Simulation summary

Crystal & Case & Functional & Remark & Chlorine–hydrogen bond length in the adsorbate [Å] \\
\hline
Si-terminated hexagonal MoSi$_{2}$(10$\bar{1}$1) with adsorbed HCl & - & rev-vdW-DF2 & some starts fell apart, so it may be short-lived & 1.31 \\
HCl on SiCl-covered, Si-terminated CoSi$_{2}$(111) (SiCl coverage 5.4 nm⁻²) & simulation cell of 1.12 nm² in the surface plane & rev-vdW-DF2 & - & 1.32 \\
Ti(N(CH3)2)2(HCl)(NH) adsorbed on N/Ti-terminated TiN(100) & - & rev-vdW-DF2 & - & 1.31 \\